The (110) face of Al2CuAg (Pmmm) (film 10.2 angstroms in thickness) was studied in LDA, where its work function Φ equals 4.48 eV.

Measurements on Ti2O3 (R-3c) find a work function of 3.9 eV (single crystal, (10-12) face, UHV cleaved). Within BLYP, the (10-11) face of corundum-type Ti2O3 (R-3c) (film 6.3 angstroms in thickness) is found to have a work function Φ of 3.33 eV.